First-principles data

crystal, space group, theory, result
Ag2Cu2Al, I4mm, PBEsol, elastic stiffness constant C33 139.8 GPa; elastic stiffness constant C44 75.15 GPa; Poisson's ratio (Voigt–Reuss–Hill average) 0.366; aggregate compressional wave velocity VP 4.554 km/s; polycrystalline shear wave velocity 2.095 km/s; Debye temperature (elastic) 290.7 K
Al₅PAs₃Sb, R3m, LDA, elastic stiffness constant C33 142.7 GPa; elastic stiffness constant C44 33.59 GPa
CoPtSi₄, R3̄m, PBE, elastic stiffness constant C33 239.3 GPa; elastic stiffness constant C44 46.95 GPa
HfZrS₂Te₂, P3m1, PBE+D3(BJ), elastic stiffness constant C33 42.31 GPa; elastic stiffness constant C44 13.31 GPa
zirconium mononitride, P6₃/mmc, PBEsol, elastic stiffness constant C33 546.3 GPa; elastic stiffness constant C44 128.0 GPa
Nb5C2N3, P-6m2, PBEsol, elastic stiffness constant C33 803.4 GPa; elastic stiffness constant C44 146.5 GPa; Poisson's ratio (Voigt–Reuss–Hill average) 0.256
CaAg, R3̄m, LDA, elastic stiffness constant C33 94.71 GPa; elastic stiffness constant C44 21.73 GPa; Poisson's ratio (Voigt–Reuss–Hill average) 0.299; aggregate compressional wave velocity VP 3.968 km/s; polycrystalline shear wave velocity 2.124 km/s; Debye temperature (elastic) 249.2 K
Hf₂TiCN₂, P3m1, PBEsol, elastic stiffness constant C33 479.8 GPa; elastic stiffness constant C44 205.2 GPa; Poisson's ratio (Voigt–Reuss–Hill average) 0.221; aggregate compressional wave velocity VP 6.776 km/s; polycrystalline shear wave velocity 4.056 km/s; Debye temperature (elastic) 601.3 K